First-principles data

Q: What does HSE06 give for InBi2O4Cl (P4/mmm, #123)?
A: The theoretical band gap is 2.53 eV.